[r2SCAN+rVV10] La2SnS (P63/mmc): magnetic moment = 0.0 μB per atom
[r2SCAN] LiTcAl2 (Fm-3m): magnetic moment = 0.0 μB per atom
[PBEsol] Ba6Pb2Bi (I4mm): magnetic moment = 0.0 μB per atom
[r2SCAN] Pt6Si (P4/mmm): magnetic moment = 0.0 μB per atom
[optB86b-vdW] Nb2NS2 (P-3m1): magnetic moment = 0.0 μB per atom
[r2SCAN+rVV10] 1T-molybdenum disulfide (P-3m1): magnetic moment = 0.0 μB per atom
[r2SCAN+rVV10] Cd2ZnTeO6 (P-1): magnetic moment = 0.0 μB per atom
[r2SCAN+rVV10] Na2Li2MgP2 (R-3m): magnetic moment = 0.0 μB per atom
[HSE06] LiBa2AgH6 (P4/mmm): magnetic moment = 0.0 μB per atom
[r2SCAN] BaYbIn2Pb2 (P-6m2): magnetic moment = 0.0 μB per atom
[r2SCAN] Nb3Pt (Cm): magnetic moment = 0.0 μB per atom
[HSE06+D3] GaHF2 (I4mm): magnetic moment = 0.0 μB per atom
[r2SCAN+rVV10] Bi4Te2O9Br2 (P4mm): magnetic moment = 0.0 μB per atom
[r2SCAN] potassium gallium hydride (KGaH4) (Pnma): magnetic moment = 0.0 μB per atom
[PBEsol] Zr6PdPb2 (P-62m): magnetic moment = 0.0 μB per atom
[PBE] YPdGa (Pnma): magnetic moment = 0.0 μB per atom
[r2SCAN] KZrS2 (R-3m): magnetic moment = 0.0 μB per atom
[r2SCAN+rVV10] ThReZn (Imma): magnetic moment = 0.0 μB per atom
[r2SCAN+rVV10] ThSiI (P-3m1): magnetic moment = 0.0 μB per atom
[optB86b-vdW] LaPtP (P63/mmc): magnetic moment = 0.0 μB per atom
[r2SCAN] BaMg2Ge2 (P4/nmm): magnetic moment = 0.0 μB per atom
[r2SCAN+rVV10] Al4SiS4 (I-4): magnetic moment = 0.0 μB per atom
[r2SCAN] BaMg3In2 (P6/mmm): magnetic moment = 0.0 μB per atom
[r2SCAN] Na4ZnPCl3 (P63/mmc): magnetic moment = 0.0 μB per atom
[PBE] BaCu2S2 (I4/mmm): magnetic moment = 0.0 μB per atom
[r2SCAN+rVV10] SnBrF (Pnma): magnetic moment = 0.0 μB per atom
[r2SCAN+rVV10] LiAgI2 (I41/amd): magnetic moment = 0.0 μB per atom
[r2SCAN+rVV10] LiTiCoSn (F-43m): magnetic moment = 0.0 μB per atom
[r2SCAN] PtSnO4 (P2/m): magnetic moment = 0.0 μB per atom
[r2SCAN] PtCdIn (F-43m): magnetic moment = 0.0 μB per atom
[r2SCAN] Os2VGa (I4/mmm): magnetic moment = 0.0 μB per atom
[r2SCAN] LiPdCuAs (F-43m): magnetic moment = 0.0 μB per atom